## gallium monoarsenide, oxygen substitutional on arsenic
HSE06 hybrid DFT results
remark: the host may rearrange around O_As(-1); shallow levels aren't counted
q_min (most negative stable charge): -1 e